## K2LiNp2S6 in C2/m
r2SCAN+rVV10 results
mean Bader basin volume (K): 21.7 Å³
mean Bader basin volume (Li): 4.1 Å³
mean Bader basin volume (Np): 18.6 Å³
mean Bader basin volume (S): 34.0 Å³